formula, space group, case, functional, remark, result
a-InGaZnO4 obtained at a quenching rate of 270 K ps⁻¹, -, "24 Ga atoms, pristine, quenched model 8", DFT-r2SCAN, such values missed their lab check; a learned potential made the glass, "mean absolute ⁷¹Ga quadrupolar coupling constant C_Q over all sites 16.8 MHz; mean abs(C_Q) of ⁷¹Ga (17 sites, Ga–O CN = 4) 16.7 MHz; mean abs(C_Q) of ⁷¹Ga (6 sites, Ga–O CN = 5) 18.7 MHz"
Pca2₁ Hf0.5Zr0.5O2 with 6.25% Si on the cation sites, -, "Hf15Zr15Si2O64 SQS (one configuration), (001) film, in-plane strain -2% biaxial, single domain, long axis labelled 1, polarization axis labelled 3 with its sense taken from the fluorite parent", DFT-PBEsol, not checked against measurements, stiffness tensor element c11 362 GPa; stiffness tensor element c22 379 GPa; stiffness tensor element c33 403 GPa; stiffness tensor element c23 147 GPa; stiffness tensor element c13 118 GPa; stiffness tensor element c12 156 GPa
SiHI2 adsorbed on Si-terminated CoSi2(111) precovered with 4.0 (Cp) per nm², -, periodic surface cell of 1.49 square nanometres, optB88-vdW//rev-vdW-DF2, "the same calculation in rev-vdW-DF2 missed its lab check on clean surfaces; the layer rearranges into a higher form than its reference, and a lower one may exist; an adsorbed state may be short-lived; the clean surface's cell may differ in width", adsorption energy relative to that on the clean surface (positive = destabilized) 1.47 eV
gaseous Sn(allyl)⁺, -, "singlet, cation of: (allyl)tin", ωB97X-D3(BJ), -, q_Hirshfeld(Sn) 0.77 e; Hirshfeld fragment charge q(allyl) 0.23 e
reaction Ru(Me-amd)2(CO)* → Ru(Me-amd)(CO)* + Me-amd* on Al-terminated RuAl(100), -, "Me-amd: N,N'-dimethylacetamidinate", r²SCAN+rVV10//rev-vdW-DF2, this method puts whole depositions too far uphill, ΔE of reaction with adsorbates at infinite separation -0.59 eV
zinc-blende InP, F-43m, W on In's site, DFT-HSE06, -, 0–0 transition energy for hole capture starting from charge state 0 1.15 eV; E_rel (h⁺ capture at q = 0) 0.12 eV; photoluminescence peak energy for radiative recombination of a valence-band hole with the defect in charge state 0 1.03 eV; free-to-bound emission linewidth at 300 K (hole capture in charge state 0) 0.19 eV
HfO2 in the tetragonal P42/nmc phase with 6.25% cerium substitution on the cation sublattice, -, "epitaxially strained to the (111) plane of the polar phase at 0% biaxial strain, in its own lowest-energy orientation, single Hf30Ce2O64 SQS", DFT-r2SCAN, the same calculation in r2SCAN+rVV10 missed its lab check, ΔE vs. polar Pca21 film 70.0 meV per formula unit
amorphous SiO2 surface with 4.1 OH groups per nm², -, "band of the symmetric C-H stretch of CH3 bonded to C (2 modes per cell) at the reacting site after the step O-H* + Hf(NEtMe)4 → O-Hf(NEtMe)3* + HNEtMe, slab model with a cell area of 1.5 nm²", r²SCAN+rVV10, "such values missed their lab check in r2SCAN+rVV10; one small patch, and a learned potential made the glass; the product may have lower forms", intensity-weighted mean harmonic frequency 3025 cm-1; anharmonicity-corrected wavenumber (Morse model) 2897 cm-1; harmonic frequency of the deuterated isotopologue (D replacing H) 2173 cm-1
gas-phase reaction Al(Me-amd)(CH3)2 → Al(CH3NC(CH2)NCH3)(CH3) + CH4, -, "Me-amd: N,N'-dimethylacetamidinate", CCSD(T)//PBE0-D3(BJ), the same calculation in ωB97M-V missed its lab check on main-group barriers, single-step activation enthalpy at 298 K 254.7 kJ/mol
baddeleyite-type HfO2, -, "F_O–N_O, charge +1, spin 1/2, on the O site with 3 Hf at a mean 2.08 Å and the O site with 3 Hf at a mean 2.08 Å, about C1 symmetry, nucleus: F with 3 Hf at 2.17 to 2.28 Å and 1 O at 2.48 Å, part of the defect, 2.76 Å from the atom with the most spin", DFT-HSE06, this charge is never the stable one; in a test radical the isotropic part was over 25% off the all-electron value, ¹⁹F principal hyperfine coupling constant (smallest in magnitude) 8.69 MHz; ¹⁹F hyperfine A-tensor eigenvalue with the second-largest absolute value 9.72 MHz; ¹⁹F hyperfine A-tensor eigenvalue with the largest absolute value 46.0 MHz; A_FC^core(¹⁹F) -6.64 MHz
clean Ru(0001) surface, -, "surface Ru atom (bonded to 9 Ru, and to W of the adsorbate; level with the adsorbate-free surface's top heavy atom; one of 2 alike) beside the adsorbed product of the step WCl4* → WCl3* + Cl* (earlier: WCl5 dissociates at its bond to Cl), θ = 0.99 nm⁻²", r²SCAN+rVV10, the product may have lower forms, min. Ru-Ru bond distance 2.55 Å; longest Ru–Ru bond length 2.92 Å; ruthenium–tungsten bond distance to the adsorbate 2.43 Å
F-doped silicon oxide (SiOF) with 7 at.% F (amorphous Si36F8O68 model), -, one Ar atom, transition-state theory on r²SCAN on r²SCAN+rVV10 geometries, not checked against measurements; the glass is a bond-switching model; uncertain by an order of magnitude or more; a real film may be far more permeable, "base-10 logarithm of the dilute-gas permeability P in mol/(m s Pa) at 200 °C, median across 5 cells -23.5; base-10 logarithm of the dilute-gas permeability P in mol/(m s Pa) at 400 °C, median across 5 cells -20.7; base-10 logarithm of the dilute-gas permeability P in mol/(m s Pa) at 900 °C, median across 5 cells -17.7"
amorphous 10:1:1 indium-gallium-zinc oxide, -, "O atom (bonded to 4 In; 3.70 Å from the defect) at interstitial H (charge -1; as a hydroxyl; nearest metals In at 2.4 Å, In at 2.5 Å, In at 2.5 Å, In at 2.6 Å and In at 3.1 Å)", DFT-r2SCAN, "such values missed their lab check; a learned potential made the glass; it may ionize in a larger cell; metals trap two of the electrons, and in HSE06 such forms are almost never as stable as charge +1; includes a lasting rearrangement of the glass", ¹⁷O QCC (C_Q) 2.29 MHz; electric field gradient asymmetry parameter 0.34
first transition state in the aqueous cleavage of the Si-N bond of Si(OH)2-NH in the ring Si(OH)2NH(SiH2NH) (a cluster model of silicon nitride) by HF with H3O⁺, -, "3 further explicit waters, etchant at 1 mol/L, its parts already together, associative path; at this point: Si-F forms and 2 H transfers", ωB97M-V/SMD//B3LYP-D4, -, Wiberg bond order between the central Si and the leaving N 0.48; central Si atomic charge (IAO) 1.85 e; partial charge on the leaving nitrogen from intrinsic atomic orbital analysis -0.96 e; Si-F Wiberg bond order (forming bond) 0.15
zinc-blende SiGe, F-43m, "P on Si's site next to interstitial H, an ordered alloy, in its lowest form at each charge", DFT-r2SCAN, not checked against measurements, "V_rel (q = 0) 1.9 Å³; dE_f/dε for biaxial strain in the (001) plane, tension positive, q = 0 -13 meV/%; rate of change of the formation energy with uniaxial-stress tensile strain along [110], q = 0, lowest value over orientations -15 meV/%; rate of change of the formation energy with uniaxial-stress tensile strain along [110], q = 0, highest value over orientations 2 meV/%"
reaction Rh(C2H4)2Cp(g) + 20 O3(g) → Rh(s) + 9 CO2(g) + 9/2 H2(g) + 20 O2(g) + 2 H2O(g), -, -, rev-vdW-DF2, "this method missed its lab check, putting depositions too far uphill", reaction energy from total electronic energies -67.30 eV; Gibbs free energy of reaction at 200 °C and 1 bar partial pressure of each gas -77.14 eV; Gibbs free energy of reaction at 300 °C and 1 bar partial pressure of each gas -79.11 eV; Gibbs free energy of reaction at 400 °C and 1 bar partial pressure of each gas -81.05 eV